crystal; space group; case; functional; remark; result
Ga2Al2SiO8; Cm; Al-site Zn (Zn_Al) (6-fold site), 1/4 substitution; PBEsol+D3(BJ); doubtful; net spin moment of the cell 1 μB
ZrTiO4; Pmma; neutral Ti vacancy (V_Ti), 48-atom host supercell; r2SCAN+D3(BJ); -; "net spin moment of the cell 4 μB; largest spin moment on one atom 0.825 μB"
Ga2AlInO6; R3; neutral Ga vacancy (V_Ga) (site 2 of 2), 40-atom host supercell; PBE; -; "net spin moment of the cell 3 μB; largest spin moment on one atom 0.240 μB"
WMo3Se4Te4; Imm2; neutral interstitial F (F_i), 24-atom host supercell; rVV10; doubtful; "net spin moment of the cell 0.335 μB; largest spin moment on one atom 0.113 μB"
Cd2HgS3; P3m1; neutral Cd vacancy (V_Cd) (site 1 of 4), 36-atom host supercell; PBEsol; doubtful; "net spin moment of the cell 0.445 μB; largest spin moment on one atom 0.078 μB"
MgCdZn2O4; Pm; Au substituting for Zn (site 1 of 2), 1 in 8; r2SCAN; -; "net spin moment of the cell 1 μB; largest spin moment on one atom 0.292 μB"
AlP; Pa-3; neutral P vacancy, 32-atom cell; RPBE; -; "net spin moment of the cell 1 μB; largest spin moment on one atom 0.148 μB"
3C-SiC; -; neutral C vacancy (V_C), 54-atom host supercell; PBEsol; doubtful: the moment doesn't fit the electron count, so bands are partly filled on this k-mesh; "net spin moment of the cell 0.622 μB; largest spin moment on one atom 0.034 μB"
Sc2Ge2Te5; P-3m1; Te-site I (I_Te) (next to 3 Sc), 1/20 substitution; r2SCAN; doubtful; "net spin moment of the cell 0.026 μB; largest spin moment on one atom 0.002 μB"
In3GaTeSe3; P3m1; Bi substituting for Te, 1 in 4; PBE+D3(BJ); doubtful: the moment doesn't fit the electron count, so bands are partly filled on this k-mesh; "net spin moment of the cell 0.668 μB; largest spin moment on one atom 0.181 μB"
InGaAl2N4; Pm; neutral Al vacancy (V_Al) (site 1 of 2), 32-atom host supercell; PBEsol; -; "net spin moment of the cell 3.001 μB; largest spin moment on one atom 0.448 μB"
In7As2Sb5; R3m; In-site Pb (Pb_In) (site 4 of 7), with 4.76% lead; PBE+D3; doubtful; "net spin moment of the cell 0.000 μB; largest spin moment on one atom 0.000 μB"